Computed values

* low-density amorphous structure of InGaZnO4 at 5.53 grams per cubic centimetre, O atom (bonded to 3 In; 3.06 Å from the defect) at an O vacancy holding one H (charge +1; as H on metal; the missing O was bonded to 2 In and 1 Zn; nearest metals In at 1.9 Å, In at 2.0 Å, In at 3.2 Å, Zn at 3.4 Å and In at 3.4 Å): DFT (r2SCAN) (remark: not checked against measurements; a learned potential made the glass; includes a lasting rearrangement of the glass; without the cell's charged background, about 0.2 eV higher per unit of positive charge; with the core hole its sign may differ) initial-state chemical shift of the O 1s binding energy from its mean in the defect-free film -0.76 eV, initial-state O 1s core-level binding energy shift relative to the same atom in the defect-free structure -0.17 eV